Task: estimate the HSE06 hybrid DFT result for the Ga_As-N_As complex in GaAs (charge 0, spin 1, about Cs symmetry, nucleus: As with 4 Ga at 2.45 to 2.47 Å, 4.02 Å from the atom with the most spin, mean of 2 alike, the higher in isotropic coupling's size of 2 such) (remark: the ground state is unsure; the isotropic part lacks core polarization; in a test radical the isotropic part was over 25% off the all-electron value).
Answer: smallest-magnitude principal value of the ⁷⁵As hyperfine tensor 14.1 MHz, ⁷⁵As hyperfine principal component A2 (ordered by magnitude) 14.7 MHz and largest-magnitude principal value of the ⁷⁵As hyperfine tensor 41.7 MHz

Q: What does HSE06 hybrid DFT give for the As_N-B_Ga complex in GaN (charge +1, spin 1/2, about Cs symmetry, nucleus: As with 1 B at 2.22 Å and 3 Ga at 2.30 to 2.31 Å, part of the defect and with the most spin) (remark: the isotropic part lacks core polarization; in a test radical the isotropic part was over 25% off the all-electron value)?
A: The smallest-magnitude principal value of the ⁷⁵As hyperfine tensor is -42.8 MHz, the ⁷⁵As hyperfine principal component A2 (ordered by magnitude) is -43.1 MHz and the largest-magnitude principal value of the ⁷⁵As hyperfine tensor is 459 MHz.